Simulation summary

Q: What does PBEsol give for neutral antisite Zn on the Ni sublattice (site 1 of 2) in hexagonal MnNi₆Zn (P6̄m2) (24-atom cell, from the pure elements)?
A: The formation enthalpy is -0.25 eV.